We ran v2-sregTM on substitutional aluminum on the zinc site (site 1 of 3) in tetragonal Zn4CuPd3Sr2 in No. 115 (12.5% Al doping) and found that its D(E) averaged from about 0.4 eV below to about 0.4 eV above EF is 0.444 states/eV per atom.
We ran DFT (r2SCAN) on a neutral hafnium vacancy in tetragonal Ta3HfC4 in No. 139 (32 atoms/cell) and found that its D(E) averaged from about 0.4 eV below to about 0.4 eV above EF is 0.232 states/eV per atom.